- Sn-doped anatase TiO2 (1 Sn replacing Ti per 8 f.u.), (001) film at +2% biaxial strain, space group P2, the ideal anatase cell's axes a ≤ b, single domain at 0 K and fixed strain: r²SCAN+rVV10 with PBEsol's Born charges and ε∞ (remark: this method missed its lab check; functionals disagree on whether it's polar) through-thickness large-signal dielectric constant κ for a ±1 MV/cm field swing 26.5, out-of-plane induced polarization at 1 MV/cm 2.26 μC cm⁻², electrostatic energy density stored at 1 MV/cm along the film normal 1.12 J/cm³
- diamond (carbon), pair made of substitutional As and a C vacancy, lowest formation energy configuration for each q: DD-r²SCAN lowest principal elastic dipole moment at charge 0 (positive sign: defect expands the lattice) -18.0 eV, P_2 (q = 0), elastic dipole tensor eigenvalue with P_1 ≤ P_2 ≤ P_3 (positive for expansion) 28.6 eV, largest eigenvalue of the defect force-dipole tensor at charge 0 (positive when the defect expands the lattice) 33.8 eV
- HfZrO4 (Pc), C on O's site next to F on O's site, polar orthorhombic phase, Hf and Zr in alternate (001) planes, charge -1, on the O site with 2 Hf at 2.12 to 2.24 Å and 2 Zr at 2.15 to 2.26 Å and the O site with 2 Zr at 2.03 to 2.16 Å and 1 Hf at 2.13 Å, atom: C with 2 Zr at 2.10 to 2.15 Å, 2 Hf at 2.11 to 2.15 Å, 1 F at 2.59 Å and 2 O at 2.64 to 2.66 Å, part of the defect: r2SCAN net Bader charge on C in the ground state -1.78 e
- 4H-SiC (P63mc), interstitial Si, 4H polytype, charge +2, C3v symmetry, atom: the defect's Si, with 3 C and 6 Si as neighbours: PBEsol at r²SCAN's lattice highest local vibrational mode (LVM) frequency with only this atom allowed to move 523 cm-1
- unimolecular gas-phase decomposition of BCl3(OH2) to BCl3 + H2O: PBE0-D3(BJ)//ωB97X-D3(BJ) (remark: not checked against measurements) 0 K bond dissociation energy 0.22 eV
- NHNH* → 2 NH* on Mo(110): r²SCAN+rVV10//rev-vdW-DF2 (remark: not checked against measurements) reaction energy with each species adsorbed separately -2.61 eV
- zinc oxide, Pt dopant on a Zn site, charge +1, spin 1/2, about Cs symmetry, nucleus: Zn with 4 O at 1.95 to 2.03 Å, 3.07 Å from the atom with the most spin: DD-PBE0 on HSE06 geometries (remark: rough, as it's sensitive to the k-mesh; the isotropic part lacks core polarization) a_iso(⁶⁷Zn) -5.09 MHz, b(⁶⁷Zn) (hyperfine convention A∥ = a + 2b) 0.17 MHz
- H-covered Si0.25Ge0.75(001)-2×1, reaction H* + H* → H2(g) (recombinative desorption) at the two atoms of one dimer (Si-H and Si-H), 2.51 nm² simulation cell: r²SCAN+rVV10 (remark: this method missed its lab check on barriers; one random arrangement of the alloy) activation energy E_a 2.64 eV, barrier for the back reaction of the adsorbed products 0.52 eV
- Al vacancy on Al-terminated D513 Cu2Al3(0001), most stable rearrangement of the surface atoms found with 1×1 periodicity: r2SCAN (remark: not checked against measurements; this form of the face wouldn't be stable in equilibrium) HTST prefactor 88 THz, imaginary-mode frequency magnitude ν_i at the TS 1.9 THz
- Al(CH3)3 adsorbed on the bare AlN(10-10) surface, not dissociated, surface concentration 1.08E14 cm-2: HSE06-D3//r²SCAN+rVV10 (remark: not checked against measurements; counts from the monomer, though the vapour can be largely dimers; at best metastable, as a reacted form is lower in r2SCAN+rVV10) E_ad (negative values indicate attraction to the surface) -3.25 eV
- amorphous InGaZnO4 cooled from the melt at 3 K/ps, Ga atom (bonded to 5 O; 2.66 Å from the defect) at interstitial H (charge +1; as a hydroxyl; nearest metals Ga at 2.3 Å, Ga at 2.7 Å, In at 2.8 Å, Zn at 2.9 Å and In at 3.0 Å): HSE06 on r²SCAN geometries (remark: such values missed their lab check; a learned potential made the glass; includes a lasting rearrangement of the glass) ⁷¹Ga quadrupolar coupling constant C_Q 7.5 MHz
- thermal ALD of CoSi2 on Si-terminated CoSi2(111) from Co(tmeda)Cl2, then SiH2I2, doses: 10 Pa for 2 s then 100 Pa for 10 s, with 5 s purges, tmeda: tetramethylethylenediamine: a mean-field microkinetic model on rev-vdW-DF2 (worse than guessing on published processes) (remark: this model missed its lab check; growth from the precursor alone may be false; the precursor already loosens a ligand as it lands; the model has no sink for the precursor's carbon, so any that stays limits growth; some by-products' volatility is assumed; saturation is unsure, as dense layers rebuild the surface; no growth of CoSi2; that may be false, as this functional puts deposition too far uphill) net Co gain per ALD cycle at a substrate temperature of 100 °C 0.00 atoms/nm², net Si gain per ALD cycle at a substrate temperature of 100 °C 0.00 atoms/nm²
- SiO2 glass, reaction Si-O + HCl → Si-Cl + H-O of one molecule with one Si-O bond, single reaction site picked for a low TS: breaking bond 1.63 Å, first shell of attacked Si 4 O, first shell of leaving O 2 Si, angle at leaving atom 122°: PBE0-D3(BJ) on r²SCAN+rVV10 geometries (remark: not checked against measurements; a learned potential made the glass) encounter complex energy relative to the infinitely separated molecule and glass -0.46 eV
- freestanding ZrO2 membrane with (010) faces and 6 cation layers, derived from the monoclinic P21/c polymorph, 2 × (O → 2 F) per face per cell, cell area 27 Å²: one-shot HSE06 on r²SCAN+rVV10 orbitals and geometries (remark: not checked against measurements; the k-mesh can miss a band edge) two-surface average ionization energy (IE) 9.85 eV, E_ea averaged over the two sides 4.36 eV, calculated electronic band gap (counting any surface states) 5.49 eV
- polar orthorhombic Hf0.5Zr0.5O2 (No. 29) with 6.25% of the anions replaced by N and 3.12% of the O sites vacant to balance charge, 0 GPa, Hf16Zr16O58N4 quasirandom supercell, single configuration, single domain, 1-axis on the long axis, 3-axis on the polarization vector as defined from cubic fluorite: r²SCAN+rVV10 (remark: functionals disagree widely) clamped-ion piezoelectric constant e33 0.54 C m⁻², e33^int -0.72 C m⁻²
- gas-phase ion-pair formation e⁻ + Ir(C5Me5)(CO)2 → Ir(C5Me5)(CO)⁻ + CO⁺ + e⁻: r²SCAN-D4//ωB97X-D3(BJ) (remark: not checked against measurements) 0 K thermochemical limit for the reaction 15.52 eV